DFT results

compound	symmetry	functional	net magnetic moment μ [μB/atom]
ordered WSe0.5S1.5	P63/mmc, No. 194	r2SCAN+D4	0.0
NbTe3	P21/m, No. 11	vdW-DF3-opt2	0.0
Ag2MgSiTe4	I-42m, No. 121	r2SCAN+rVV10	0.0
In3TeS2Cl3	Cmc21	r2SCAN+rVV10	0.0
Cu3Sn2Si3P6	I-43m, No. 217	DFT-r2SCAN	0.0
Au5Si3	C2, No. 5	DFT-r2SCAN	0.0
GeC3Cl	P-3m1, No. 164	DFT-r2SCAN	0.0
Ti2Nb2V3Zn5	P-6m2, No. 187	DFT-PBEsol	0.0
CsAsTe	P-421c, No. 114	r2SCAN+rVV10	0.0
ScZrTa2N4	P-3m1, No. 164	DFT-r2SCAN	0.0
Rb4Au3Br	Im-3m, No. 229	DFT-r2SCAN	0.0
zinc metagermanate	Pca21, No. 29	DFT-r2SCAN	0.0